We ran DFT-r2SCAN on Cl_O in a-InGaZnO₄ (cooling rate 3 K/ps) (charge -1, as a chloride ion, with two electrons trapped near it, with Cl bonded to Zn at 2.32 Å, Zn at 2.53 Å, Ga at 2.59 Å, In at 2.88 Å) (remark: a learned potential made the glass; in a larger cell the conduction band may take its electrons) and found that its highest harmonic wavenumber of the defect's atoms, with the host held is 283 cm-1 and its Bader charge of that Cl is -0.67 e.